## ordered Hf0.5Ti0.5Nb4 in No. 65, +3% biaxial strain in the (010) plane
PET-MAD-S 1.6 (machine-learned potential) results
remark: without LO-TO splitting
highest zone-center phonon frequency: 211 cm-1

## Rb2PdOSe in No. 44, +1.8% shear strain between [010] and [001]
DFT-HSE06 results
remark: without LO-TO splitting
highest zone-center phonon frequency: 423 cm-1

## HfSnSSe3 in No. 8
PET-OMat-S+D3(BJ) (machine-learned potential) results
remark: without LO-TO splitting
highest zone-center phonon frequency: 286 cm-1

## ZnIn4N4S in R3m, +1% biaxial strain in the (0001) plane
DFT-r2SCAN results
remark: without LO-TO splitting
highest zone-center phonon frequency: 590 cm-1

## ZrNbGeS6 in P3m1
r2SCAN+rVV10 results
remark: without LO-TO splitting
highest zone-center phonon frequency: 391 cm-1

## MgCdZn2O4 in No. 160
DFT-r2SCAN results
remark: without LO-TO splitting
highest zone-center phonon frequency: 606 cm-1

## VSe2 in No. 160, at 4 GPa
DFT (LDA) results
remark: without LO-TO splitting
highest zone-center phonon frequency: 354 cm-1

## Hg3Ga3Te2SeI3 in No. 157
PET-OMat-S+D3(BJ) (machine-learned potential) results
remark: without LO-TO splitting
highest zone-center phonon frequency: 252 cm-1